Calculated properties

Task: estimate the r²SCAN result for BaSc4Zn5 [P4/mmm].
Answer: average Ba Bader charge 0.90 e, average Sc Bader charge 1.44 e and average Zn Bader charge -1.34 e

Task: estimate the r²SCAN+rVV10 result for Cs2MgGeTe4 [I-42m].
Answer: average Cs Bader charge 0.75 e, average Mg Bader charge 1.60 e, average Ge Bader charge 0.48 e and average Te Bader charge -0.89 e

Q: What does r²SCAN give for LiBi3O4Cl2 [Amm2]?
A: The average Li Bader charge is 0.91 e, the average Bi Bader charge is 1.90 e, the average O Bader charge is -1.27 e and the average Cl Bader charge is -0.77 e.

Task: estimate the r²SCAN result for Ce2ONCl [P3m1].
Answer: average Ce Bader charge 1.93 e, average O Bader charge -1.35 e, average N Bader charge -1.68 e and average Cl Bader charge -0.83 e

Q: What does r²SCAN give for CsIn(SO4)2 [P-3]?
A: The average Cs Bader charge is 0.93 e, the average In Bader charge is 2.17 e, the average S Bader charge is 4.10 e and the average O Bader charge is -1.41 e.

Q: What does r²SCAN give for Rh3Se8 [R-3]?
A: The average Rh Bader charge is 0.28 e and the average Se Bader charge is -0.10 e.

Q: What does r²SCAN+rVV10 give for CsLiGd2S4 [Cmcm]?
A: The average Cs Bader charge is 0.78 e, the average Li Bader charge is 0.87 e, the average Gd Bader charge is 1.94 e and the average S Bader charge is -1.38 e.

Task: estimate the r²SCAN result for YPt [Cmcm].
Answer: average Y Bader charge 1.75 e and average Pt Bader charge -1.75 e

Task: estimate the r²SCAN+U+rVV10 result for CsZnMnCl5 [C2/c].
Answer: average Cs Bader charge 0.87 e, average Zn Bader charge 1.19 e, average Mn Bader charge 1.47 e and average Cl Bader charge -0.71 e

Q: What does r²SCAN give for Ba2SrAl [P4/mmm]?
A: The average Ba Bader charge is 0.89 e, the average Sr Bader charge is -0.16 e and the average Al Bader charge is -1.62 e.

Task: estimate the r²SCAN+rVV10 result for molybdenum dioxydibromide [Cc].
Answer: average Mo Bader charge 2.52 e, average O Bader charge -0.93 e and average Br Bader charge -0.33 e

Task: estimate the r²SCAN result for Sc2Ir3Al9 [C2/c].
Answer: average Sc Bader charge 1.50 e, average Ir Bader charge -5.30 e and average Al Bader charge 1.43 e